Q: What does HSE12s give for a neutral S vacancy (V_S) (next to 3 Al and 1 Ga) in a sheet of AlGaS3 (20-atom cell) (remark: doubtful)?
A: The conduction band minimum below the vacuum level is 3.74 eV.

Q: What does HSE give for the (010) surface of double perovskite Ca2FeOsO6 (P21/c) (11.0 Å film) (remark: doubtful)?
A: The conduction band minimum below the vacuum level is 4.25 eV.

Q: What does rVV10 give for a 2D sheet of monoclinic SnTeS4 (No. 12) (1 layer)?
A: The conduction band minimum below the vacuum level is 5.44 eV.

Q: What does r²SCAN+D3(BJ) give for a 2D sheet of trigonal PtSSe (No. 164) (1 layer) (remark: doubtful)?
A: The conduction band minimum below the vacuum level is 4.86 eV.

Task: estimate the GGA-PBEsol result for orthorhombic MgBaS2(100) (No. 62) (14.3 Å film).
Answer: conduction band minimum below the vacuum level 4.03 eV

Task: estimate the r²SCAN result for tetragonal Zr2N2O(100) (No. 139) (12.0 Å film).
Answer: conduction band minimum below the vacuum level 2.48 eV

Task: estimate the r²SCAN+D3(BJ) result for the (11-20) surface of LiNbO3-type MgTiO3 (R3c) (7.6 Å film).
Answer: conduction band minimum below the vacuum level 3.81 eV

Q: What does r²SCAN+D3(BJ)-ATM give for tetragonal Na2RbSbO4(100) (No. 121) (5.9 Å film)?
A: The conduction band minimum below the vacuum level is 2.98 eV.